lithium thiophosphate (Li$_{3}$PS$_{4}$) (I$\bar{4}$2m), +1% uniaxial strain along [110] by PET-OMat-S (machine-learned potential) -> volume 19.9 A^3/atom
MgZnO2 (P3m1), P3m1 order with 38% unlike pairs by DFT (PBE) -> E − E(P3m1 order, 25% unlike pairs) -2.032 meV/atom
NbSe2, sheet, +1.5% uniaxial strain in its plane, at right angles to a shortest lattice vector, other dimensions held by optB88-vdW (remark: without LO-TO splitting) -> highest optical phonon frequency at Γ 279 cm-1
Al3 As4 In4 P3 (R3m), -1% biaxial strain in the (0001) plane by DFT (PBEsol) -> ε$_{zz}$ (z normal to the (0001) plane) 0.585 %
ZrSSe, sheet by DFT (PBEsol) (remark: doubtful) -> electron affinity 5.18 eV
Ba1 Cd4 Si4 Sr1 (Cm), +3% biaxial strain in the (001) plane by PET-OMat-S (machine-learned potential) -> volume 25.0 A^3/atom
ordered Sc$_{0.6}$In$_{0.4}$N (C2/m) by r2SCAN meta-GGA -> direction-averaged hole mass m$_{h}$ (harmonic mean) 0.466 mₑ
Cd2 F1 P1 (R$\bar{3}$m), at 5 GPa by DFT (PBEsol) -> volume 15.3 A^3/atom
N4 O4 Ta3 V1 (Cm) by r2SCAN meta-GGA (remark: doubtful) -> direction-averaged hole mass m$_{h}$ (harmonic mean) 1.556 mₑ
C1 Ga2 S1 (P3m1), +3% biaxial strain in the (0001) plane by r2SCAN meta-GGA -> volume 16.9 A^3/atom
ordered Mg$_{0.5}$Zn$_{0.5}$Se (R3m) by DFT (PBE) -> volume 25.3 A^3/atom
ZrW2TiSi4 (Pmm2), -0.5% biaxial strain in the (100) plane by DFT-LDA -> computed energy gap 0.00 eV